Computed values

1. K2ScRuO6 (Fm-3m), Sr substituting for K, 1 in 8: TPSS density of states within about 0.4 eV of the Fermi level 0.448 states/eV per atom
2. L12 Pt3Sn (Pm-3m): r2SCAN-L density of states within about 0.2 eV of the Fermi level 0.302 states/eV per atom, mean Fermi velocity 3.025 10⁵ m/s
3. SrAgSi (I-4m2, tetragonal), neutral V_{Sr} (next to 8 Ag and 4 Si), 30-atom cell, from the pure elements: PET-OMAD-S (machine-learned potential) defect formation energy 2.90 eV
4. NbNiB2 (Pnma, orthorhombic), Al_{Ni}, 25% Al: HSE06 hybrid DFT density of states within about 0.4 eV of the Fermi level 0.206 states/eV per atom
5. AlPS4 (C2/m, monoclinic), sheet, 3 layers: BLYP+D3 electron affinity 3.39 eV
6. ordered Ge0.5Si4.5C (Pmm2, orthorhombic): GGA-PBEsol density of states within about 0.4 eV of the Fermi level 0.073 states/eV per atom
7. Ca4Pt3 (R-3m, rhombohedral): r2SCAN+SOC volume 23.7 Å³ per atom
8. Ba2AuO2Br (R-3m, rhombohedral), (11-20)-oriented surface, 6.4 Å film: HSE06 hybrid DFT ionization potential 4.34 eV
9. Ta2Mo2CN (P-3m1), B substituting for C, 1 in 4: revTPSS (remark: doubtful: it includes the strain energy of another functional's geometry) substitution energy 0.45 eV
10. Fe2PtPdNi8 (P4/mmm, tetragonal): BEEF-vdW density of states within about 0.4 eV of the Fermi level 1.012 states/eV per atom, spin polarisation near the Fermi level -52.73 %, largest spin moment on one atom 2.889 μB
11. NaLaCoWO6 (P21/m, monoclinic), neutral V_{Co}, 40-atom cell, from the pure elements: r2SCAN meta-GGA defect formation energy 2.80 eV
12. ScGaO3 (P63/mmc, hexagonal), neutral Sc_{Ga}, 30-atom cell: HSE06 hybrid DFT calculated widest gap near the Fermi level 4.069 eV, calculated gap between filled and empty levels 4.069 eV
13. Mg2AgInS4 (Cm, monoclinic), (0 1 0)-oriented surface, 6.1 Å film: HSE06 hybrid DFT mean distance to the nearest neighbour 2.395 Å, distance between the film's outermost nuclei 4.584 Å, shortest distance between two atoms 2.321 Å
14. RbBrF2 (R-3m, rhombohedral), (11-20)-oriented surface, 6.8 Å film: r2SCAN meta-GGA ionization potential 6.15 eV
15. Hf6TiC5N2 (Cm, monoclinic): optB86b-vdW density of states within about 0.4 eV of the Fermi level 0.196 states/eV per atom
16. Ba5TaN4F2 (Amm2, orthorhombic), neutral N_{i}, 36-atom cell, from the pure elements: r2SCAN+SOC (remark: doubtful: it includes the strain energy of another functional's geometry) defect formation energy -2.90 eV